{"compound": "hexagonal Ru (elemental ruthenium)", "space_group": "P6_3/mmc", "system": "cleavage along a (0001) plane decorated with H interstitials, H areal density 15.79 nm⁻², i.e. 1 per 2D primitive cell, uncharged cell, interlayer spacing 2.13 Å at the cut", "method": "PBEsol on rescaled r2SCAN geometries", "remark": "not checked against measurements", "ideal work of separation to form two relaxed surfaces [J m-2]": 3.86}
{"compound": "cubic Cu (copper)", "space_group": "Fm-3m", "system": "(100) cleavage through a layer of substitutional Sb on Cu sites, 3.92 Sb atoms/nm² (1 per 4 primitive surface cells), charge-neutral supercell, cleaved between atomic layers 1.79 Å apart", "method": "r2SCAN+rVV10 on r2SCAN geometries", "remark": "not checked against measurements", "ideal work of separation to form two relaxed surfaces [J m-2]": 2.81}
{"compound": "cubic Al (aluminium)", "space_group": "Fm-3m", "system": "(111) cleavage through a layer of substitutional Cu on Al sites, 3.63 Cu atoms/nm² (1 per 4 primitive surface cells), charge-neutral supercell, cleaved between atomic layers 2.30 Å apart", "method": "PBEsol on rescaled r2SCAN geometries", "remark": "not checked against measurements", "ideal work of separation to form two relaxed surfaces [J m-2]": 2.00}
{"compound": "Al3Sc", "space_group": "Pm-3m", "system": "cleavage on the (111) plane, L12 structure, cut between atomic planes 2.36 Å apart, with Al and Sc outermost on both sides", "method": "r2SCAN", "remark": "not checked against measurements", "relaxed cleavage energy (sum over both faces, 1×1 cell) [J m-2]": 2.71, "sum of the unrelaxed surface energies of the two cleavage faces (γ1 + γ2) [J m-2]": 2.84, "critical cleavage stress σc for rigid separation [GPa]": 19.0, "displacement jump at peak traction [Å]": 0.6, "rigid W_sep per broken bond [eV]": 0.43}